Simulation summary

Compound & Symmetry & System & observed & Theory & E$_{form}$ [eV/atom] \\
\hline
TaCN$_{3}$ & P2/m, No. 10 & - & - & r²SCAN+rVV10 & -0.5 \\
BeB$_{2}$O$_{4}$ & Pc, No. 7 & - & - & r2SCAN & -2.7 \\
lanthanum(III) sulfide & P$\bar{4}$m2, No. 115 & without spin polarization & La2S3 (phase not stated): formation enthalpy = -306.8 kcal/mol (298 K) & r²SCAN+rVV10 & -2.5 \\
Bi$_{2}$Fe$_{4}$O$_{9}$ & R$\bar{3}$c, No. 167 & - & - & r2SCAN & -1.5 \\
Mn3SiO8 & C2/m & - & - & HSE06 & -1.9 \\
LaGaO$_{2}$ & R$\bar{3}$m, No. 166 & - & - & r2SCAN & -2.7 \\
TiCu4As2P2 & P3m1 & - & - & r²SCAN+rVV10 & -0.3 \\
Cu2MnHfS4 & C2/m & - & - & r²SCAN+rVV10 & -1.0 \\